Computed values

Within r2SCAN+rVV10, a PbO(100) slab (P2₁2₁2₁) (7.9 Å thick) is found to have an electron affinity of 2.9 eV.
Within r2SCAN+rVV10, an AlCoLa₂O₆(11-20) slab (R-3) (5.4 Å thick) is found to have a specific surface energy of 1.6 J/m2.
The (100) surface of La2Y2Ge2O (I4/mmm) (4.5 Å film) was studied in r2SCAN+D3(BJ)-ATM, where its specific surface energy equals 1.1 J/m2.
a GaNi₅Ir₂(110) slab (Fmmm) (4.2 Å thick) was studied in r2SCAN, where its average DOS within approximately ±0.2 eV of the Fermi level equals 0.959 states/eV per atom, its spin polarization near the Fermi level equals -44.17 % and its highest spin moment of any atom equals 0.895 μB.